Simulation summary

cubic aluminum phosphide, Sn$_{\mathrm{P}}$ defect, q = +1, 2 unpaired spins / r2SCAN (remark: rough, as its electronic state depends on the k-points) / minimum principal value of the onsite force-constant tensor Φ$_{ii}$ of the tin atom 4.7 eV/Å² / intermediate principal value of the onsite force-constant tensor Φ$_{ii}$ of the tin atom 4.7 eV/Å² / on-site spring constant k$_{max}$ of tin in the direction of greatest stiffness 11.1 eV/Å²
3C-silicon carbide, Sn$_{\mathrm{C}}$ defect, q = +3, 3 unpaired spins / PBEsol (remark: its small supercell probably lowers the symmetry; from a small supercell, whose images affect the defect strongly) / minimum principal value of the onsite force-constant tensor Φ$_{ii}$ of the tin atom 16.6 eV/Å² / intermediate principal value of the onsite force-constant tensor Φ$_{ii}$ of the tin atom 16.6 eV/Å² / on-site spring constant k$_{max}$ of tin in the direction of greatest stiffness 16.8 eV/Å²